Calculated properties

FeMnLiSiN4 [No. 82], double counting: fixed, bands: r2scan, kelvin: 600 / r2SCAN+DMFT at 600 K with a fixed double counting, paramagnetic, with an assumed rate for phonons / ρ(T = 600 K) calculated within DMFT 230 μΩ-cm
MnCrSi4 [No. 65], double counting: fixed, bands: r2scan, kelvin: 600 / r2SCAN+DMFT at 600 K with a fixed double counting, paramagnetic, with an assumed rate for phonons (remark: with mostly assumed scattering) / ρ(T = 600 K) calculated within DMFT 120 μΩ-cm
Ni8Fe [No. 139], double counting: fixed, bands: r2scan, kelvin: 600 / r2SCAN+DMFT at 600 K with a fixed double counting, paramagnetic, with an assumed rate for phonons / ρ(T = 600 K) calculated within DMFT 45 μΩ-cm / Seebeck coefficient S at T = 600 K from dynamical mean-field theory 22 μV K⁻¹
Ni4NaO5 [No. 2], double counting: following, bands: r2scan, kelvin: 600 / r2SCAN+DMFT at 600 K, paramagnetic, with an assumed rate for phonons / ρ(T = 600 K) calculated within DMFT 454 μΩ-cm